Formula & Space group & Case & Functional & Remark & Surface energy σ [J m⁻²] & observed \\
\hline
Cd5SSe2Te2 & R3m & (11-20) surface, 4.5 Å film & PET-OMAD-S+D3(BJ) (machine-learned potential) & - & 0.45 & - \\
Hg(001) surface & Im3̄m, no. 229 & 5.7 Å film & r2SCAN+D3(BJ) & doubtful: it includes the strain energy of another functional's geometry & 0.37 & - \\
HfWTe₈(100) surface & P422, no. 89 & 13.2 Å film & DFT-PBE & - & 0.15 & - \\
LaMnSi(100) surface & P4/nmm, no. 129 & 8.0 Å film & AM05 & doubtful: it includes the strain energy of another functional's geometry & 1.36 & - \\
AgTaO₃(112̄0) surface & R3̄c, no. 167 & 11.0 Å film & optB86b-vdW & doubtful: it includes the strain energy of another functional's geometry & 1.09 & - \\
LaLuY₂O₆(010) surface & Cm, no. 8 & 5.5 Å film & PET-OMat-S (machine-learned potential) & - & 1.34 & - \\
2H-InAs(101̄0) surface & - & 11.2 Å film & PBE+D3(BJ) & doubtful: it includes the strain energy of another functional's geometry & 0.58 & InAs (F-43m): surface energy = 0.43 J/m² (single crystal, (110) face, indentation) \\
MgAg(110) surface & Pm3̄m, no. 221 & 9.1 Å film & revPBE & - & 0.88 & - \\
Ru₅Ni(100) surface & Pmn2₁, no. 31 & 4.1 Å film & DFT-PBE & - & 2.92 & - \\
InScO3 & R3c & (11-20) surface, 5.5 Å film & DFT-PBE & - & 1.21 & - \\
BaLiTeF(100) surface & P4/nmm, no. 129 & 6.7 Å film & SevenNet-l3i5+D3(BJ) (machine-learned potential) & - & 0.70 & - \\
ZrWTi₂C₄(112̄0) surface & R3̄m, no. 166 & 6.2 Å film & PET-OMat-S (machine-learned potential) & - & 2.88 & - \\